DFT results

Task: estimate the HSE06 hybrid DFT result for Ag substituting for Si (AgSi) in TiSi2 (titanium silicide) (P3212, No. 153) (1 in 18).
Answer: substitution energy E_sub 2.80 eV

Q: What does r2SCAN+rVV10 give for TaW2MoAs6 (tantalum tungsten molybdenum arsenide) (Cm, No. 8)?
A: The electronic DOS in a window of about ±0.4 eV centered on the Fermi energy is 0.388 states/eV per atom.